{"formula": "Na2InAlS4", "sg": "I-4", "xc": "PET-OMat-S (machine-learned potential)", "remark": "without LO-TO splitting", "highest zone-center phonon frequency [cm⁻¹]": 423}
{"formula": "Cd₇Se₅Te₂", "sg": "R3m", "xc": "Stillinger-Weber (force field)", "remark": "without LO-TO splitting", "highest zone-center phonon frequency [cm⁻¹]": 251}